First-principles data

With transition-state theory on HSE06-D3(BJ)//r2SCAN+rVV10, we obtain for the reaction O-H* + Hf(NMe2)4 → O-Hf(NMe2)3* + HNMe2 (Hf(NMe2)4 = tetrakis(dimethylamido)hafnium) at a full inhibitor layer of 1,2,4-triazole (bound by triazole + OH* → C2H2N3* + H2O; 4.2 per nm²), less one molecule per cell, on non-crystalline HfO2 with 6.7 surface OH groups per square nanometer (1.19 nm² cell, gas at 10 Pa) (remark: not checked against measurements; one patch of a glass that a learned potential made; the top may be a constrained point on the way into the layer; with estimated vibrations) an Arrhenius activation energy of the surface reaction starting from the adsorbed state at 250 °C of 0.71 eV and a log10 of the forward rate constant from the adsorbed state (s⁻¹) at 250 °C of 6.3.

Calculations on the reaction O-[C3H9Si]* + AlHMe2 → O-AlHMe* + [C3H9Si]Me (AlHMe2 = hydridodimethylaluminium) at a full inhibitor layer of (dimethylamino)trimethylsilane (bound by SiMe3(NMe2) + H* → SiC3H9* + C2H7N; 0.7 per nm²) on amorphous SiO2 with a methylated surface, used as a model of SiOCH, having 2.8 Si-CH3 and 1.4 OH per square nanometer (1.45 nm² cell, gas at 10 Pa) with transition-state theory on optB88-vdW//r2SCAN+rVV10 (remark: not checked against measurements; one patch of a glass that a learned potential made; the slab may have a lower form; with estimated vibrations) yield a log10 of the site-normalized net reaction rate in s⁻¹ at 150 °C, with competing channels neglected of -8.8, a log10 of the site-normalized net reaction rate in s⁻¹ at 250 °C, with competing channels neglected of -7.7 and a log10 of the site-normalized net reaction rate in s⁻¹ at 350 °C, with competing channels neglected of -6.8.

Calculations on the reaction SiMe2(tBu)(NMe2) → SiMe2(tBu)* + NMe2* (SiMe2(tBu)(NMe2) = (tert-butyl)(dimethylamino)dimethylsilane) on W(110) (clean surface) (1.13 nm² cell) with RPBE//r2SCAN+rVV10 (remark: r2SCAN+rVV10 missed its lab check on barriers) yield a surface reaction barrier starting from the adsorbed state of 1.35 eV and an energy of the transition state with respect to the separated reactants of 2.15 eV.

With transition-state theory on rev-vdW-DF2//r2SCAN+rVV10, we obtain for the reaction C5H9O2* → C4H9* + CO2 at a full inhibitor layer of pivalic acid (bound by tBuCOOH → C5H9O2* + ½ H2; 3.9 per nm²) on bare TiN(100) slab (1.78 nm² cell) (remark: r2SCAN+rVV10 missed its lab check on layers' densities and losses; from a constrained structure, not a true saddle; its electronic state is in doubt; the path was followed in a higher electronic state; the saddle may be that of another motion; with estimated vibrations) a forward activation energy from the Arrhenius equation at 250 °C of 3.13 eV, a log10 of the forward rate constant in s⁻¹ at 250 °C of -16.8 and a log10 of the back-reaction rate constant in s⁻¹ at 250 °C of 5.7.

With transition-state theory on r2SCAN+rVV10, we obtain for MoCl5 adsorbed on a full inhibitor layer of acetic acid (bound by AcOH + OH* → C2H3O2* + H2O; 4.1 per nm²), less one molecule per cell, on amorphous MoO3 with 4.1 OH per nm² (a model of molybdenum's native oxide) (1.46 nm² cell) (remark: not checked against measurements; a structure isn't fully relaxed; one patch of a glass that a learned potential made; the reference layer relaxed to a lower form; with estimated vibrations) an activation energy for molecular desorption from the Arrhenius equation at 400 °C of 0.83 eV, a log10 of the frequency factor for molecular desorption in s⁻¹ at 400 °C of 17.4, a log10 of the first-order rate constant for molecular desorption in s⁻¹ at 250 °C of 9.3, a log10 of the first-order rate constant for molecular desorption in s⁻¹ at 400 °C of 11.1 and a log10 of the first-order rate constant for molecular desorption in s⁻¹ at 550 °C of 12.3.

With transition-state theory on r2SCAN+rVV10, we obtain for the reaction C6H18NSi2* → CH2* + C5H16NSi2* at a full inhibitor layer of hexamethyldisilazane (bound by SiMe3(NHSiMe3) → Si2C6H18N* + ½ H2; 1.9 per nm²) on Ru(0001) (clean surface) (1.57 nm² cell) (remark: this method missed its lab check on layers' densities and losses; with estimated vibrations) a forward activation energy from the Arrhenius equation at 250 °C of 0.14 eV, a forward Arrhenius parameter lg(A/s⁻¹) at 250 °C of 12.9, a log10 of the forward rate constant in s⁻¹ at 250 °C of 11.6 and a log10 of forward reaction events per site per second at 250 °C, disregarding the reverse reaction of 11.6.

With r2SCAN+rVV10, we obtain for the reaction [C4H10O3Si]* + Ru(tmm)(CO)3 → [C4H10O3Si]Ru(tmm)(CO)2* + CO (Ru(tmm)(CO)3 = tricarbonyl(trimethylenemethane)ruthenium) at a full inhibitor layer of butyltrihydroxysilane (bound by Si(nBu)(OH)3 → SiC4H11O3* + ½ H2; 5.4 per nm²), less one molecule per cell, on Cu(111) (clean surface) (1.48 nm² cell) (remark: not checked against measurements; a lower path may exist; from a constrained structure, not a true saddle; the reference layer relaxed to a lower form) an energy of the transition state with respect to the separated reactants of 3.84 eV and a surface reaction barrier starting from the adsorbed state of 4.26 eV.

Calculations on the reaction O-H* + Hf(NMe2)4 → O-Hf(NMe2)3* + HNMe2 (Hf(NMe2)4 = tetrakis(dimethylamido)hafnium) at a full inhibitor layer of (dimethylamino)trimethylsilane (bound by SiMe3(NMe2) + H* → SiC3H9* + C2H7N; 2.8 per nm²), less one molecule per cell, on wurtzite CoO(0001) with 5.7 bridging OH per nm² (a model of cobalt's native oxide) (1.40 nm² cell, gas at 10 Pa) with transition-state theory on optB88-vdW//r2SCAN+rVV10 (remark: not checked against measurements; this method nearly closes the oxide's gap; with estimated vibrations) yield an Arrhenius activation energy of the surface reaction starting from the adsorbed state at 250 °C of 0.05 eV, a log10 of the forward rate constant from the adsorbed state (s⁻¹) at 250 °C of 12.6, a log10 of the back-reaction rate constant in s⁻¹ at 250 °C of 4.7 and a log10 of the probability of reaction per gas-surface collision at 250 °C of -5.6.

With rev-vdW-DF2//r2SCAN+rVV10, we obtain for the reaction MoO2Cl2 → MoO2Cl* + Cl* at a full inhibitor layer of butanethiol (bound by BuSH → C4H9S* + ½ H2; 5.0 per nm²) on O-precovered Mo(110) (θ = 0.5 ML, threefold hollows, 2×1 structure) (1.82 nm² cell) (remark: not checked against measurements; from a constrained structure, not a true saddle; the inhibitors move aside, over an unknown barrier; the top may be a constrained point on the way into the layer) an energy of the transition state with respect to the separated reactants of 0.53 eV and a change in transition-state energy due to the inhibitor (inhibited − uninhibited, most favorable site on each) of 2.23 eV.

Calculations on the reaction MoO2(acac)* + H2 → MoHO(OH)(acac)* on a-TiO2/O-MoO2(acac)* with 4.1 OH nm⁻², formed via O-H* + MoO2(acac)2 → O-MoO2(acac)* + Hacac (1.46 nm² cell) with r2SCAN+rVV10 (remark: one patch of a glass that a learned potential made; the precursor's own reaction is doubtful) yield a QTAIM charge of the reacting Mo atom at the transition state of 2.70 e and a QTAIM charge of the reacting O atom at the transition state of -1.07 e.

Calculations on the reaction O-H* + MoCl5 → O-MoCl4* + HCl at a full inhibitor layer of (dimethylamino)dimethyl(3,3,3-trifluoropropyl)silane (bound by SiMe2(C2H4CF3)(NMe2) + H* → SiC5H10F3* + C2H7N; 1.8 per nm²) on non-crystalline Al2O3 with 7.2 surface OH groups per square nanometer (1.11 nm² cell, gas at 10 Pa) with transition-state theory on rev-vdW-DF2//r2SCAN+rVV10 (remark: not checked against measurements; an unconfirmed saddle; one patch of a glass that a learned potential made; the slab has a lower form; with estimated vibrations) yield an Arrhenius activation energy of the surface reaction starting from the adsorbed state at 400 °C of 1.16 eV, a log10 of the forward rate constant from the adsorbed state (s⁻¹) at 400 °C of 5.1, a log10 of the back-reaction rate constant in s⁻¹ at 400 °C of 6.2 and a log10 of the probability of reaction per gas-surface collision at 400 °C of -10.6.